Computed values

C8H2Cl4O4 (C2/m), pressure: 6 GPa | LDA (remark: doubtful) | effective mass of electrons: 1.70 m0
AsTaO4 (Cmc2_1) | BEEF-vdW | effective mass of electrons: 2.41 m0
AgNCO (P2_1/m) | rev-vdW-DF2 | effective mass of electrons: 2.08 m0
MgCd2HgTe4 (P3m1) | PBEsol+D3 | effective mass of electrons: 0.06 m0
ZnSnN2 (Pna2_1), with the lattice vectors of ZnGeN2 | r²SCAN | effective mass of electrons: 0.12 m0
Ga2S3 (I4_1md), -1% [001] uniaxial strain | r²SCAN (remark: doubtful) | effective mass of electrons: 0.32 m0
CaSO (Imm2) | AM05 | effective mass of electrons: 0.49 m0
CH8N4O4Se (P-1) | vdW-DF2 | effective mass of electrons: 0.95 m0
HfSnO4 (P-4m2), pressure: 9 GPa | MS2 | effective mass of electrons: 0.30 m0
Ba2Bi2O5 (P21/c), +0.75% uniaxial strain along [010] | LDA | effective mass of electrons: 0.56 m0
Ga2Ti2O7 (C2/m) | r²SCAN | effective mass of electrons: 1.36 m0
ZnAl2Se4 (R-3m) | r²SCAN+D3(BJ) | effective mass of electrons: 0.38 m0
Cs2AgBiCl6 double perovskite (Fm-3m) | r²SCAN | effective mass of electrons: 0.38 m0
ordered Zr0.75Ti0.25O2 (P-43m) | HSE (remark: doubtful) | effective mass of electrons: 2.49 m0
BeSe (P-3m1), with the lattice vectors of BeS | GLLB-SC | effective mass of electrons: 0.49 m0
Ga3N2Sb (R32) | r²SCAN+rVV10 | effective mass of electrons: 0.53 m0
ZrGeO4 (Cm) | r²SCAN (remark: doubtful: two programs disagree under PBEsol) | effective mass of electrons: 0.61 m0
Mo2SSeTe2 (R3m) | r²SCAN+D3(BJ) | effective mass of electrons: 0.86 m0
15R-SiC (R3m) | AK13 | effective mass of electrons: 0.39 m0; vs lab value: electron mass 1 m_e (15R)
HfSSe (P6_3mc) | LDA | effective mass of electrons: 0.45 m0
ordered Ta1.5Nb0.5O3 (P-1), +1.2% [100] uniaxial strain | r²SCAN (remark: doubtful) | effective mass of electrons: 1.94 m0
CaCdNb4O12 (C2/m), -1% [010] uniaxial strain | GGA-PBEsol | effective mass of electrons: 1.42 m0
Ca3MgMo4O16 (C2), +1.5% [001]/[010] shear strain | r²SCAN (remark: doubtful) | effective mass of electrons: 5.12 m0
C8H6Se2 (P2_1/c) | rVV10 (remark: doubtful: two programs disagree under rVV10) | effective mass of electrons: 2.36 m0